Simulation summary

Crystal & Space group & Case & Theory & Result \\
\hline
SnSeS & I212121 & 1/1 superlattice & SevenNet-0 (machine-learned potential) & cell volume per atom 32.3 Å3/atom \\
ordered Ta0.5Nb0.5Pd3 & Pmm2 & 1/1 superlattice & r2SCAN & theoretical band gap Eg 0.00 eV \\